Pb2NiBa [Cmcm] (+1% uniaxial strain along [100]) was studied in HSE06, where its DOS within ~0.2 eV of EF equals 0.515 states/eV per atom, its elastic strain energy equals 0.497 meV per atom and its uniaxial stress (tension positive) equals 0.521 GPa.
V2WS2Se4 [P3m1] (+4.5% shear strain between [11-20] and [1-100]) was studied in PBEsol, where its DOS within ~0.2 eV of EF equals 0.335 states/eV per atom, its near-EF spin polarization equals -5.80 % and its maximum site-projected spin moment equals 0.746 μB.